Calculated properties

DFT-r2SCAN run on Ta2WVS8 in #156, Sb-for-S substitution (Sb(S)) (site 6 of 8), 1-in-24 replacement (remark: doubtful: it includes the strain energy of another functional's geometry) finished: substitution energy E_sub = 2.71 eV